According to harmonic transition-state theory on optB88-vdW//rev-vdW-DF2, the reaction Rh(C2H4)2(acac)* → Rh(CH3C(O)CHC(CH2)O)(C2H4)2* + H* on Rh(211) precovered with 1.7 acac per nm² (1.78 nm² cell, acac: acetylacetonate) (remark: the same calculation in rev-vdW-DF2 missed its lab check on clean surfaces' barriers; any barrier to entering the layer is left out; may be too fast, as any rise to the separated fragments isn't counted) has a log10 γ (reaction probability per gas-phase collision with the surface, no blocking by the layer, 300 °C) of -0.1.